Computed values

* atomic F adsorbed on bare RuAl(110), coverage 1.00 per nm²: RPBE shortest bond from adsorbate F to surface Al 1.77 angstrom
* InGaZnO<sub>4</sub> (IGZO) in P2/m, oxygen–indium divacancy, cation-ordered, In site with 6 O neighbours (mean 2.19 Å) and O site with 3 In + 1 Zn neighbours (mean 2.12 Å), moment 1 μB in charge state 0 and 0 μB in charge state -1: r²SCAN + one-dimensional multiphonon theory with HSE06 coupling (remark: such values missed their lab check badly, and real capture can be far faster) electron capture cross section by direct multiphonon emission at 300 K for the defect in charge state 0 2.6e-18 cm²
* the reaction Rh(C2H5)F5* + H* → RhF5* + C2H6* on Rh(111): r²SCAN+rVV10//rev-vdW-DF2 (remark: this method puts whole depositions too far uphill; the energy of spin polarization is rev-vdW-DF2's; the slab's lower magnetic state isn't used) reaction energy for separately adsorbed reactants and products -0.65 eV
* Ru (ruthenium metal) in P6<sub>3</sub>/mmc, self-supporting film (orientation (0001), thickness 2.99 nm), 14-atomic-layer-thick film: RPBE on rescaled r²SCAN geometries (remark: this method missed its lab check on elements' work functions) work function 4.80 eV
* I in place of one Ta atom 0.8 Å below the Si-terminated TaSi2(10-12) surface, I relaxes off the site: rev-vdW-DF2 (remark: this method missed its lab check on pure metals; a host atom moved far off its site) E<sub>sub</sub> (I from HI(g) − ½H<sub>2</sub>(g), Ta to Ta(s)) 0.54 eV
* C11b MoSi<sub>2</sub>(110)/C11b MoSi<sub>2</sub>(110) contact with 7 atomic layers of Ti-terminated B1 TiN(111) inserted at the interface, stack listed bottom to top, 3:7:3 surface unit cells, maximum strain 0.8%, twist between close-packed rows of successive crystals 19° then 19°: r²SCAN + Landauer transport (remark: this method missed its lab check on sharp joins of pure metals; an idealized interface; sensitive to the cell, as the crystal has few channels) ASR (area-specific resistance) 10.8 fΩ m², average reflection probability R 54.9 %, Landauer–Büttiker conductance per unit area 0.05064 ×10¹⁵ S/m²
* SiO<sub>2</sub> (silicon dioxide) in P3<sub>1</sub>21, α-quartz structure, uniaxial tension along [10-11], all other stress components relaxed: r2SCAN meta-GGA (remark: the indices depend on the axes' setting, which may be turned 180° about c from the usual one) initial modulus of elasticity 71 GPa
* SiC in P63mc, As on Si's site at the stacking fault (4,1) on (0001), 4H polytype, Zhdanov numbers counted towards the Si face, charge +1: HSE06 on r²SCAN geometries (VASP) (remark: not checked against measurements; uncertain by about 0.005 eV from the potential step across the fault) energy change on moving the guest from a bulk cubic site on its lower-energy side of the polar fault to the site nearest the fault plane (negative if bound) 0.092 eV, energy change on moving the guest from a bulk cubic site on its lower-energy side of the polar fault to the lowest-energy site near the fault (negative if bound) -0.005 eV
* phenol adsorbed on hydroxylated α-Al2O3(0001), with 15.3 bridging OH per nm², coverage 0.73 per nm², intact: r²SCAN+rVV10 r<sub>min</sub>(H···O), hydrogen bond O–H···O with adsorbate as H donor 1.57 angstrom, largest Δr(O–H) upon adsorption 0.055 angstrom
* ordered Ge<sub>0.25</sub>Si<sub>0.75</sub> in P-4m2, Mo at the Si position, ordered alloy, 1c site with 4 Si nearest neighbors at an average distance of 2.36 Å: DD-RSH-CAM d<sub>NN</sub>(Mo–Si) at q = 0 2.43 angstrom, Mo off-site displacement, q = 0 0.06 angstrom, d<sub>NN</sub>(Mo–Si) at q = -1 2.39 angstrom, Mo off-site displacement, q = -1 0.06 angstrom
* the gas-phase reaction Ga(Me-amd)3 → Ga(Me-amd)2 + Me-amd, Me-amd: N,N'-dimethylacetamidinato: a collision-limit estimate on ωB97M(2)//PBE0-D3(BJ) (remark: not checked against measurements) log10 of an upper bound on the high-pressure rate constant in s⁻¹ at 200 °C -19.9, log10 of an upper bound on the high-pressure rate constant in s⁻¹ at 300 °C -12.8, log10 of an upper bound on the high-pressure rate constant in s⁻¹ at 400 °C -7.8
* one K atom dissolved in the fluorosilicate dielectric (SiOF) with 7% F, q = +1, average of the lowest-energy sites of the cells: r2SCAN meta-GGA (remark: the glass is a bond-switching model) Q<sub>B</sub>(K) 0.93 e, spin moment of the whole cell (N↑ − N↓) 0 Bohr magnetons
* amorphous Si3N4 with 4.3 NH2 and 4.3 NH per nm², reaction Mo(CO)6 → MoC6O6(NH2)* (in which the surface's Si-N bond parts, with what it took from the surface in brackets) at a full inhibitor layer of hexafluoroacetylacetone (enol) (bound by Hhfac + NH2* → C5HO2F6* + NH3; 1.7 per nm²), less one molecule per cell,, 1.16 nm² cell, gas at 10 Pa: transition-state theory on r²SCAN+rVV10 (remark: not checked against measurements; its edge-sharing tetrahedra may be unusually reactive; one patch of a glass that a learned potential made; the slab has a lower form; with estimated vibrations) log10 A (s⁻¹), reaction from the adsorbed state, 250 °C 10.5, log10 of the surface reaction rate constant relative to the adsorbed state, k in s⁻¹, T = 250 °C -3.8
* amorphous TiO<sub>2</sub> with 4.1 OH/nm², reaction Ru(tmm)(CO)3 → Ru(tmm)(CO)2* + CO (Ru(tmm)(CO)3 = tricarbonyl(trimethylenemethane)ruthenium) at a full inhibitor layer of aniline (bound by aniline + OH* → C6H6N* + H2O; 2.7 per nm²), cell footprint 1.46 nm², gas pressure set to 10 Pa: transition-state theory on r²SCAN+rVV10 (remark: not checked against measurements; from a constrained structure, not a true saddle; one patch of a glass that a learned potential made; with estimated vibrations) log10(net TOF / s⁻¹) at 150 °C, without competing reactions -10.7, log10(net TOF / s⁻¹) at 250 °C, without competing reactions -8.9, log10(net TOF / s⁻¹) at 350 °C, without competing reactions -7.6
* Si (silicon), interstitial As atom, M<sub>tot</sub> = 1 μ_B at q = 0, M<sub>tot</sub> = 0 μ_B at q = -1: HSE06 hybrid DFT (remark: other motions may carry the capture; one vibration describes it poorly; such barriers missed their lab check, and real ones can be far lower) Marcus electron-capture barrier, q = 0 0.08 eV, Marcus barrier height for hole trapping at the defect with charge -1 0.88 eV
* interstitial Co inside the layer in free-standing monolayer 1T-PtSe2: r²SCAN+rVV10 (remark: such values missed their lab check) acceptor ionization energy (0/−) 1.22 eV, (0/−) CTL below the CBM 0.35 eV, (0/-1) charge transition level relative to the vacuum level -4.73 eV